Computed values

O4 Ta1 V1 (P-4m2, tetragonal)
functional: DFT (PBE)
lowest optical phonon at the zone centre (negative if imaginary): -112.7 cm⁻¹

SnPbSe2 (R-3m), -3.6% biaxial strain in the (10-10) plane
functional: r2SCAN meta-GGA
remark: without LO-TO splitting
highest zone-center phonon: 150 cm⁻¹

L12 Ag₃Au (Pm-3m, cubic), on the lattice of Ag3In
functional: DFT (PBE)
bulk modulus: 68 GPa

C3 Ge13 (Cm, monoclinic)
functional: DFT (PBEsol)
density of states within about 0.4 eV of the Fermi level: 0.139 states/eV per atom

SiC (P-6m2)
functional: PET-MAD-S 1.6 (machine-learned potential)
energy relative to the zinc blende structure: 1415 meV/atom

Mg2 O6 Si1 Ti1 (R3, rhombohedral), +3% uniaxial strain along [0001], other dimensions held
functional: MACE-MPA-0 (machine-learned potential)
remark: without LO-TO splitting
highest zone-center phonon: 706 cm⁻¹

Cu1 O2 Sn1, freestanding sheet
functional: DFT (PBEsol)
lattice constant a: 3.781 Å
mean distance to the nearest neighbour: 2.000 Å
height between the outermost atoms: 1.533 Å
shortest distance from Cu to its first shell of neighbours: 1.921 Å
longest distance from Cu to its first shell of neighbours: 1.921 Å

Cu1 Lu1 Sn1 (P6₃mc, hexagonal), -0.8% biaxial strain in the (10-10) plane
functional: PBE+rVV10L
computed band gap: 0.00 eV

C6 Ge1 Si5 (P3m1, trigonal)
functional: GLLB-SC
computed band gap: 2.94 eV

Al3 Cr6 Ga2 (P6₃mc, hexagonal)
functional: DFT (PBE)
lattice constant a: 8.421 Å
lattice constant c: 5.095 Å

Nb1 Si4 Ti1 (C2/m, monoclinic), on the lattice of ZrTiSi4
functional: LAK
density of states within about 0.4 eV of the Fermi level: 0.377 states/eV per atom

C1 N2 Ti2 Zr1 (P3m1, trigonal)
functional: r2SCAN meta-GGA
density of states within about 0.2 eV of the Fermi level: 0.372 states/eV per atom